Simulation summary

4H-carborundum, complex formed by a Si antisite on the C site and a Sc-on-Si substitution, 4H polytype, charge 0, spin 1/2, on the quasi-cubic site of C and the quasi-cubic site of Si, about C3v symmetry, nucleus: Si with 4 C at 1.88 to 1.96 Å, 6.77 Å from the atom with the most spin by r²SCAN on HSE06 geometries -> integrated spin magnetization in the atom's Voronoi volume 0.007 electrons
germanium-I, complex formed by a substitutional Sb dopant and a substitutional B dopant, at the measured lattice, charge 0, C3v symmetry by PBEsol -> average distance between the defect B and its 3 neighbouring Ge atoms in a supercell of 64 lattice sites sampled at a single k-point 2.129 Å
c-elemental silicon, substitutional Se dopant, neutral, 1e20 defects/cm³ by PBEsol (partly with r²SCAN force constants) + T-matrix and Boltzmann transport (remark: the same calculation in r2SCAN missed its lab check; rough, as its electronic state depends on the k-points; the force constants are rough; sensitive to a small gap between the defect's levels) -> mean phonon relaxation rate due to defect scattering at 1 THz 0.54 ns⁻¹, mean phonon relaxation rate due to defect scattering at 1.5 THz 3.5 ns⁻¹, mean phonon relaxation rate due to defect scattering at 2 THz 19 ns⁻¹, mean phonon relaxation rate due to defect scattering at 3 THz 200 ns⁻¹, mean phonon relaxation rate due to defect scattering at 4 THz 110 ns⁻¹, mean phonon relaxation rate due to defect scattering at 6 THz 140 ns⁻¹
sapphire (aluminum(III) oxide), complex formed by an Al vacancy defect and a Mg-on-Al substitution, in its lowest form at each charge by HSE06 (remark: the pair may not be bound; the supercell may bias an open shell's anisotropy; not checked against measurements) -> thermodynamic transition level ε(-2/-3) relative to the valence band maximum at a hydrostatic volumetric strain of -1.5% 1.882 eV, thermodynamic transition level ε(-2/-3) relative to the valence band maximum at a hydrostatic volumetric strain of +1.5% 1.824 eV, (-2/-3) charge transition level above the VBM at -2% biaxial strain in the (001) plane 1.859 eV, (-2/-3) charge transition level above the VBM at -1% strain under uniaxial stress along [100], most favorable defect orientation 1.850 eV, (-2/-3) charge transition level above the VBM at +1% strain under uniaxial stress along [100], most favorable defect orientation 1.826 eV
amorphous In-Ga-Zn oxide (In:Ga:Zn = 2:3:1), Ga atom (bonded to 4 O; to 5 O without the defect; 2.45 Å from the defect) at an O vacancy holding one H (charge +1; as H on metal; the missing O was bonded to 1 In, 1 Ga and 1 Zn; nearest metals In at 1.7 Å, Zn at 2.1 Å, Ga at 2.4 Å, In at 3.2 Å and In at 3.4 Å) by r2SCAN (remark: not checked against measurements; a learned potential made the glass; includes a lasting rearrangement of the glass; without the cell's charged background, about 0.2 eV higher per unit of positive charge; with the core hole its sign may differ) -> Ga 1s binding energy shift in the initial-state approximation, relative to the Ga mean in the pristine film 0.41 eV, Ga 1s binding energy shift without final-state effects, relative to the same atom in the absence of the defect 0.06 eV
amorphous indium gallium zinc oxide with an atomic ratio of In:Ga:Zn = 2:1:3, O atom (bonded to 1 In, 2 Ga and 1 Zn; 2.94 Å from the defect) at interstitial H (charge +1; as a hydroxyl; nearest metals In at 2.6 Å, Ga at 2.6 Å, In at 2.7 Å, In at 3.1 Å and In at 3.2 Å) by r2SCAN (remark: such values missed their lab check; a learned potential made the glass; includes a lasting rearrangement of the glass) -> C_Q (e²qQ/h) of ¹⁷O 3.31 MHz, asymmetry parameter of the nuclear quadrupole interaction 0.62
oxidative addition reaction CuI + CH3CH2I → Cu(C2H5)I2 in the gas phase by transition-state theory with Eckart tunneling on PBE0-D3(BJ)//ωB97X-D3(BJ) (remark: the same calculation in ωB97M-V missed its lab check on rates; needs a change of spin, so may be far slower; may be far slower at low pressure; a path in another spin may be far faster; backside and radical paths weren't searched) -> log10 of the triplet-channel high-pressure limiting rate coefficient in cm³ molecule⁻¹ s⁻¹ at 100 °C -35.2, log10 of the triplet-channel high-pressure limiting rate coefficient in cm³ molecule⁻¹ s⁻¹ at 200 °C -30.5, log10 of the triplet-channel high-pressure limiting rate coefficient in cm³ molecule⁻¹ s⁻¹ at 300 °C -27.4, log10 of the triplet-channel high-pressure limiting rate coefficient in cm³ molecule⁻¹ s⁻¹ at 400 °C -25.3
amorphous gallium zinc oxide with an atomic Ga:Zn ratio of 1:5, O atom (bonded to 1 Ga and 3 Zn; 3.32 Å from the defect) at interstitial H (charge -1; as a hydroxyl; nearest metals Zn at 2.2 Å, Zn at 2.3 Å, Zn at 2.3 Å, Zn at 2.4 Å and Zn at 2.5 Å) by r2SCAN (remark: such values missed their lab check; a learned potential made the glass; it may ionize in a larger cell; metals trap two of the electrons, and in HSE06 such forms are almost never as stable as charge +1) -> C_Q (e²qQ/h) of ¹⁷O 3.26 MHz, asymmetry parameter of the nuclear quadrupole interaction 0.83
gallium monophosphide (GaP) [F-43m], struck P lattice atom, bonded to 4 Ga, 144-atom cell at 0 K, kicked about 3° off [-1-1-1], 3° from pointing at a bonded neighbour, on a line that passes 0.1 Å from the Ga atom 2.4 Å ahead by r²SCAN molecular dynamics (remark: not checked against measurements) -> stored defect energy after relaxation (14.3 eV PKA) 6.43 eV
clean In0.5Ga0.5As(110), recoil ejection of Ga from the surface, kick 50° from the outward normal at a random open azimuth to the Ga atom, which has 3 Ga-As bonds to the surface and lies 0.84 Å below the highest atom, 1.46 nm² cell at 0 K by r2SCAN -> mean length of its Ga-As bonds to the surface before the kick 2.43 Å, q(Ga) of the kicked atom (Bader partitioning, before recoil) 0.64 e, average net atomic charge (Bader) per As atom bonded to it before the recoil is applied -0.67 e
reaction Ni(CH2CHCH2)(Cp)* → Ni(Cp)* + CH2CHCH2* on Al-terminated NiAl(100) by r²SCAN+rVV10//rev-vdW-DF2 (remark: the same calculation in rev-vdW-DF2 missed its lab check; the saddle has no imaginary mode on a rigid slab; the barrier may be too low, as DFT didn't follow the whole path) -> activation energy from the adsorbed reactant 0.15 eV, ETS relative to the gas-phase reactant -3.74 eV
InP (F-43m) with Mn on 3.12% of the In sites (6.1×10²⁰ cm⁻³), periodic array of neutral dopants, at the undoped r2SCAN+rVV10 lattice, site symmetry -43m, no spin-orbit coupling by LAK on r²SCAN geometries (remark: not checked against measurements) -> shift of the valence band maximum on doping, referenced to the host atomic cores 0.094 eV, retained spectral weight at the valence band maximum (VBM) 78 %, proportion of the VBM wavefunction residing on Mn 9.4 %, minority-minus-majority spin splitting of the valence band maximum (VBM) -0.315 eV, CBM shift upon doping, with host-core alignment 0.060 eV, spectral weight PKm(k) of the conduction band edge state 98 %
amorphous indium gallium zinc oxide with an atomic ratio of In:Ga:Zn = 2:1:2, O atom (bonded to 2 In and 2 Zn at 1.94 to 2.15 Å), defect-free, quenched sample 5 by r2SCAN (remark: such values missed their lab check; a learned potential made the glass) -> C_Q (e²qQ/h) of ¹⁷O -1.57 MHz, asymmetry parameter of the nuclear quadrupole interaction 0.54
β-phase Si3N4 (0001) surface with areal densities of 6.0 NH2/nm² and 6.0 NH/nm², band of the antisymmetric N-H stretch of hydrogen-bonded NH2 bonded to Hf and Si (one mode per cell) at the reacting site before the step N-H* + N-HfCl3* → (N)2HfCl2* + HCl (earlier: HfCl4 binds at N-H and loses Cl as HCl), 1.5 nm² cell by PBEsol -> average interatomic distance in the bonds that stretch 1.034 Å
otherwise clean GaAs(110) under −3.0% in-plane strain, reaction CH3* + H* → CH4(g) (recombinative desorption) at two bonded surface atoms (Ga-CH3 and As-H), 1.27 nm² cell by RPBE//r²SCAN+rVV10 (remark: not checked against measurements) -> ΔE_rxn (separated products) -0.79 eV, energy change of reaction up to the adsorbed products -0.65 eV, desorption energy of the gas-phase product -0.14 eV
zinc-blende aluminium arsenide [F-43m], complex formed by an interstitial H atom and a Si-on-Al substitution, charge 0 by r2SCAN (remark: such values missed their lab check; one k-point can split like atoms by about 0.3 eV) -> mean initial-state As 3d binding energy shift of 3 atoms at 2.5 Å from the defect centre, relative to the pristine crystal 0.32 eV, initial-state As 3d ΔBE referenced to the defect-free host (1 atom, distance to defect center 3.6 Å, algebraic minimum over 2 nonequivalent sites at that distance) -0.22 eV, average initial-state As 3d core-level shift (CLS, binding-energy scale) from pristine bulk for 3 atoms in the shell 3.6 Å from the defect center, higher in value of the shell's 2 environments 0.00 eV
cobalt monosilicide (CoSi) [P213], interstitial I atom, most stable site, I takes a site of Si and pushes that atom out, I next to 6 Co and 7 Si, one Si atom moved from its own site to a site of Co, host Co displaced off the lattice sites by r2SCAN -> smallest ħω of the three localized I modes in a rigid host lattice 22 meV, second-lowest of the three local vibrational mode energies of I (host atoms fixed) 23 meV, vibrational quantum hν of I in a rigid host (stiffest of three modes) 24 meV
interstitial O at the interfaces of SiO2 on both polar surfaces of Al0.25Ga0.75N, 0.5 Å into the amorphous SiO2 from interface 2, the N face, (000-1), of Al0.25Ga0.75N against SiO2, bonded to 1 Ga + 1 Si at charge +2, bonded to 1 Ga + 1 Si at charge -2 by HSE06 (remark: one site in one model; includes a wider rearrangement of the stack; the defect moves or rebonds away from this site; an unsure charge correction; its depth differs with its charge; this method missed its lab check) -> U_eff (q = -1) -2.57 eV
C on Si's site near the interface of nitrided SiO2 on the polar faces of 4H-SiC, 3.9 Å into the 4H-SiC from interface 2, the C face, (000-1), of 4H-SiC against nitrided SiO2, at a site bonded to 4 C by r2SCAN (remark: one site in one model; shallow levels aren't counted) -> stable charge state q for all Fermi levels in the 4H-SiC gap 0.00 e
V_O with added N near the a-HfO2/a-Al2O3 interface, 0.1 Å into the amorphous Al2O3 from interface 1 by HISS (remark: one site in one model; the defect moves or rebonds away from this site; includes a wider rearrangement of the stack; an unsure charge correction; its depth differs with its charge; the same calculation in HSE06 missed its lab check) -> (+4/+2) charge transition level above the VBM of amorphous HfO2 1.99 eV
isolated Ni adatom at the A-type step (square microfacet) of Au(111) by r²SCAN+rVV10 -> energy at the lower step edge relative to the terrace -0.868 eV
cobalt monoaluminide (CoAl) [Pm-3m], random distribution of Al on the Co sublattice, 6.1 per 100 lattice sites, or 12% of the Co sites, begun with parallel moments, atoms at rest, averaged over directions, two spin channels in parallel by r²SCAN + Kubo-Greenwood on PBEsol geometries (remark: spin mixing could raise it; this functional tends to overestimate metals' moments) -> electrical resistivity in the T → 0 limit 62.5 micro-ohm cm, residual electrical resistivity normalized by defect concentration 10 μΩ cm per % of sites
dipalladium silicide (Pd2Si) [P-62m], Cl diffusing interstitially, on the way Cl takes a site of Pd and pushes that atom out by PBEsol on rescaled r²SCAN geometries (remark: not checked against measurements; the whole cell distorts at a saddle, so it may depend much on the cell's size; the small cell strains the saddle, raising its energy; one hop wasn't confirmed by a DFT saddle, so a barrier may be higher; a lower path may have been missed) -> migration energy for three-dimensional diffusion excluding zero-point energy 2.28 eV, ZPE-corrected 3D migration barrier (ZPE from r2SCAN) 2.28 eV
divanadium nitride (V2N) [P-31m], O diffusing interstitially, in the fastest direction, within the (001) plane, under 1 bar each of H2O and H2, as if the solution stayed dilute and no compound formed by RPBE + harmonic transition-state theory on rescaled r²SCAN geometries and vibrations (remark: not checked against measurements; one saddle of the network is mostly a move of host atoms, with an assumed prefactor) -> log₁₀[Φ/(atoms m⁻¹ s⁻¹)] at 100 °C -7.4, log₁₀[Φ/(atoms m⁻¹ s⁻¹)] at 400 °C 4.7, log₁₀[Φ/(atoms m⁻¹ s⁻¹)] at 800 °C 10.5
rutile SnO2 [P42/mnm], Hg on Sn's site, charge +1, spin 1/2, about C2h symmetry, nucleus: Sn with 6 O at 2.05 to 2.11 Å, 3.65 Å from the atom with the most spin, mean of 4 alike by DD-PBE0 on HSE06 geometries (remark: the isotropic part lacks core polarization) -> isotropic component of the tin-119 hyperfine tensor 15.8 MHz, anisotropic part (A∥ − a)/2 of the ¹¹⁹Sn hyperfine interaction -0.77 MHz
Ni2Al3 [P-3m1], Pd-on-Al substitution, the lowest of the inequivalent sites by RPBE on r²SCAN geometries (remark: not checked against measurements) -> dissolution energy of Pd with elemental bulk Pd and Al as reference states 0.78 eV
the reaction RhCl(CO)* → RhCl* + CO* on Rh(211) precovered with 5.6 CO per nm², 1.07 nm² cell by r²SCAN+rVV10//rev-vdW-DF2 (remark: the same calculation in rev-vdW-DF2 missed its lab check on clean surfaces' barriers; an adsorbed state may be short-lived; the saddle has no imaginary mode on a rigid slab; the saddle is mainly another motion than the bond's breaking; the slab's lower magnetic state isn't used) -> activation energy from the adsorbed reactant 0.10 eV
reaction Ta(NH2)Cp2* → TaCp2(NH)* + H* on N-terminated ε-TaN(10-11) by rev-vdW-DF2 (remark: this method puts whole depositions too far uphill) -> reaction energy relative to isolated adsorbed species, without coadsorbate interactions -1.53 eV
silicon(IV) oxide (SiO2) [P41212], α-cristobalite structure, in tension along [001], other stresses relaxed by r2SCAN -> true tensile stress at 1% strain 0.44 GPa, true tensile stress at 2.5% strain 1.13 GPa
gaseous Cr(CO)5(NCMe), name: (acetonitrile)pentacarbonylchromium by B2GP-PLYP-D3(BJ)//ωB97X-D3(BJ) (remark: not checked against measurements; the double hybrid and the other functionals disagree) -> first vertical ionization energy 8.24 eV, adiabatic ionization energy 8.14 eV
amorphous gallium zinc oxide with an atomic Ga:Zn ratio of 5:1, Ga atom (bonded to 4 O at 1.81 to 1.88 Å) (the 2nd highest in coupling of 3 such), defect-free, quenched sample 5 by r2SCAN (remark: such values missed their lab check; a learned potential made the glass) -> C_Q (e²qQ/h) of ⁷¹Ga 16.9 MHz, asymmetry parameter of the nuclear quadrupole interaction 0.50
InGaZnO4 [P2/m], Li on Zn's site next to Zn on Ga's site, Ga and Zn ordered in rows, charge +1, spin 3/2, about C1 symmetry, nucleus: Ga with 5 O at 1.87 to 2.14 Å, 1.91 Å from the atom with the most spin by r²SCAN on HSE06 geometries -> integrated spin magnetization in the atom's Voronoi volume -0.011 electrons